r2SCAN+rVV10 gives the etch step (*Ge)2(*SiH)SiF + HF(g) + H2O(g) → (*Ge)2SiF2 + *SiH2 + H2O(g) (HF breaking the Si-Si dimer bond, with H2O as the proton's relay; Ge in place of two of the site's Si neighbours) on Si(100)(2×1)-H, one H atop each dimer atom (1.18 nm² cell) a Si-F distance at the transition state (a bond that the reaction forms) of 1.67 Å, a O-H distance at the transition state (a bond that the reaction forms) of 1.01 Å, a Si-H distance at the transition state (a bond that the reaction forms) of 2.09 Å, a F-H distance at the transition state (a bond that the reaction breaks) of 1.53 Å, a O-H distance at the transition state (a bond that the reaction breaks) of 1.05 Å and a Si-Si distance at the transition state (a bond that the reaction breaks) of 3.27 Å.